Computed values

Calculations on monoclinic ScAg3As2O8 (C2/m) (biaxially strained by +1.6% in the (100) plane) with MS2 yield a mean electron mass of 0.37 electron masses.
Calculations on triclinic Cd2SiGeP3Bi (P1) with TASK yield a mean electron mass of 0.13 electron masses.
Calculations on tetragonal ordered CaSn0.5Si0.5P2 (I-4) (same cell size and shape as Cd2SnSiP4) with GLLB-SC (remark: doubtful) yield a mean electron mass of 0.75 electron masses.
With MGGAC, we obtain for chalcopyrite MgGeP2 (biaxially strained by +3% in the (001) plane) a mean electron mass of 0.37 electron masses.
Measurements on CdSe (P63mc) find an electron mass of 0.13 m_e (mean value). With N12, we obtain for rhombohedral CdSe (R3m) a mean electron mass of 0.06 electron masses.
Calculations on monoclinic C7H3F2N (P2_1/m) (under 3 GPa) with HSE06+D3(BJ) yield a mean electron mass of 1.89 electron masses.
With DFT-r2SCAN, we obtain for tetragonal Tl2TeCl4I2 (I4/m) a mean electron mass of 0.79 electron masses.
With GFN1-xTB (tight binding), we obtain for a two-dimensional crystal of WMo2S6 a mean electron mass of 0.48 electron masses.
Calculations on triclinic C6H4ClNO2 (P-1) (under 1.5 GPa) with HISS yield a mean electron mass of 1.21 electron masses.
Calculations on Ba4Zr3O10 (I4/mmm) (at 4 GPa) with DFT-PBEsol yield a mean electron mass of 0.50 electron masses.
With DFT (LDA), we obtain for monoclinic C12H16CdN2S8 (C2/m) (biaxially strained by -1.6% in the (010) plane) a mean electron mass of 1.48 electron masses.
With DFT-r2SCAN, we obtain for cubic CsVCl6 (F-43m) (remark: doubtful) a mean electron mass of 2.81 electron masses.
With vdW-DF2, we obtain for tetragonal ZnY2GeN4 (I-42m) a mean electron mass of 0.21 electron masses.
Calculations on monoclinic C6H3F3 (C2/c) (under 3 GPa) with r²SCAN+D3(BJ) yield a mean electron mass of 2.58 electron masses.
With r²SCAN+D3(BJ), we obtain for thiourea (CH4N2S) (Pnma) (under uniaxial strain of +2.4% in the [001] direction, other dimensions fixed) a mean electron mass of 1.42 electron masses.
With r²SCAN+rVV10, we obtain for triclinic ordered Pb2CdO2Br0.5Cl1.5 (P1) (biaxially strained by +1.5% in the (010) plane) a mean electron mass of 0.48 electron masses.
Calculations on hexagonal SnZn2F6 (P-62m) with SCAN yield a mean electron mass of 0.50 electron masses.
With DFT-PBEsol, we obtain for BaSnZr2O6 (Amm2) a mean electron mass of 0.68 electron masses.
With vdW-DF, we obtain for rhombohedral Na5H4F (R-3m) a mean electron mass of 0.54 electron masses.
Measurements on unstrained SiC (alpha, wurtzite, P63mc) find an electron mass of 0.6 m_e (300 K). Calculations on 36H-SiC (P3m1) (uniaxial strain ε = +1.5% along [0001]) with DFT-PBEsol yield a mean electron mass of 0.52 electron masses.
Calculations on monoclinic Na2YScTe4 (P2/m) with DFT-HSE06 (remark: doubtful) yield a mean electron mass of 0.50 electron masses.
Calculations on Ba4BiTe2Br (I4/mmm) with MS-B86bl (remark: doubtful) yield a mean electron mass of 0.40 electron masses.
Calculations on Nb2Co2SiGe (P-4m2) (-2.4% uniaxial strain along [001]) with DFT-PBEsol yield a mean electron mass of 0.20 electron masses.
Calculations on tetragonal K2CdTiO4 (I-4) with DFT-HSE06 (remark: doubtful: it relaxed to a cell whose proportions differ from the given one's by over 8%) yield a mean electron mass of 0.65 electron masses.
Calculations on rhombohedral Sc2SbPO6 (R3m) with LAK yield a mean electron mass of 1.09 electron masses.
Calculations on γ-SeO2 (shear strain of +3.6% between the [001] and [100] directions) with r²SCAN+D3(BJ) (remark: doubtful: the differences between the cells may be largely numerical noise or rounding) yield a mean electron mass of 0.89 electron masses.
Calculations on SnGe3Se3Te (Pm) (+2.4% biaxial strain in the (001) plane) with DFT-r2SCAN yield a mean electron mass of 0.27 electron masses.
With DFT-HSE06, we obtain for cubic Cs2LiYI6 (Fm-3m) (under uniaxial strain of +2% in the [110] direction, other dimensions fixed) a mean electron mass of 0.96 electron masses.
Calculations on paratellurite (TeO2) (biaxially strained by +1% in the (001) plane) with DFT-r2SCAN yield a mean electron mass of 0.98 electron masses.
With r²SCAN-L, we obtain for Mg6Te5Se (C2/m) (remark: doubtful) a mean electron mass of 0.25 electron masses.
Calculations on C14H10Ga2Cl4O4 (P-1) with r²SCAN+D3(BJ) (remark: doubtful) yield a mean electron mass of 5.97 electron masses.
With rev-vdW-DF2, we obtain for rhombohedral SnS2 (R-3m) (biaxially strained by +0.5% in the (10-10) plane) (remark: doubtful) a mean electron mass of 0.44 electron masses.